DFT results

- dissociation of adsorbed CH3CH2OH to adsorbed CH3CHOH and H on Mo(110) with 2.3 preadsorbed acetylacetonate ligands per nm², 1.75 nm² cell, acac: acetylacetonate: optB88-vdW//rev-vdW-DF2 (remark: the same calculation in rev-vdW-DF2 missed its lab check on clean surfaces' barriers; the layer has a lower arrangement that the search missed; the clean surface's cell may differ in width) difference in gas-referenced transition-state energy between the covered and clean surfaces (covered − clean) 0.46 eV
- H transfer from adsorbed SiH3CH3 to the surface, leaving adsorbed SiH2CH3, on Si-terminated C54-TiSi2(111) already bearing 1.7 C6H6 per square nanometer, slab cell with a surface area of 1.82 nm²: RPBE//rev-vdW-DF2 (remark: it binds differently on the clean surface; the clean surface's cell may differ in width; the clean surface's value is doubtful) difference in gas-referenced transition-state energy between the covered and clean surfaces (covered − clean) 0.12 eV
- reaction SiH2Cl2* → SiHCl2* + H* on Si-terminated MnP-type RhSi(011) (axes b < a < c) precovered with 10.1 F per nm², slab cell with a surface area of 1.58 nm²: r²SCAN+rVV10//rev-vdW-DF2 (remark: the same calculation in rev-vdW-DF2 missed its lab check on clean surfaces' barriers; the layer has a lower arrangement that the search missed; the surface itself rearranges; counts from the reactant's rearranged layer; may include a further rebuilding of the surface; it binds differently on the clean surface) difference in gas-referenced transition-state energy between the covered and clean surfaces (covered − clean) 0.05 eV
- elementary step CH3OH* ⟶ CH3O* + H* on a Rh(211) surface precovered with hexafluoroacetylacetonate at 1.7 nm⁻², 1.78 nm² cell, hfac: hexafluoroacetylacetonate: rev-vdW-DF2 (remark: this method missed its lab check on clean surfaces' barriers; the layer has a lower arrangement that the search missed; the search may have missed a lower arrangement of the layer; the clean surface's cell may differ in width) difference in gas-referenced transition-state energy between the covered and clean surfaces (covered − clean) 0.12 eV
- reaction TiCpCl3* → Ti(cyclo[CCHCHCHCH])Cl3* + H* on Al-terminated γ-TiAl(110) precovered with 3.7 CH3CH(CH2)CH3 per nm², slab cell with a surface area of 1.37 nm²: rev-vdW-DF2 (remark: this method missed its lab check on clean surfaces' barriers; the surface itself rearranges; the layer rearranges into a higher form than its reference, and a lower one may exist; may include a further rebuilding of the surface; it binds differently on the clean surface) difference in gas-referenced transition-state energy between the covered and clean surfaces (covered − clean) 1.19 eV
- the reaction SiH3CH3* → CH3* + SiH3* on Si-terminated NiSi2(111) precovered with 1.7 PF3 per nm², 1.15 nm² cell: RPBE//rev-vdW-DF2 (remark: it binds differently on the clean surface) difference in gas-referenced transition-state energy between the covered and clean surfaces (covered − clean) 0.06 eV
- WO2Cl2* → WO2Cl* + Cl* over Si-terminated tetragonal WSi2(112) in the presence of 4.0 N(CH3)2 per nm², slab cell with a surface area of 1.24 nm²: RPBE//rev-vdW-DF2 (remark: the saddle has no imaginary mode on a rigid slab; the surface itself rearranges; the layer rearranges into a higher form than its reference, and a lower one may exist) difference in gas-referenced transition-state energy between the covered and clean surfaces (covered − clean) 2.99 eV
- elementary step Ru(C2H5)Cp(CO)2* → Ru(C2H4)Cp(CO)2* + H* on the Ru(10-15) surface precovered with 8.9 NH species per nm², slab cell with a surface area of 1.69 nm²: RPBE//rev-vdW-DF2 (remark: it binds differently on the clean surface) difference in gas-referenced transition-state energy between the covered and clean surfaces (covered − clean) 1.77 eV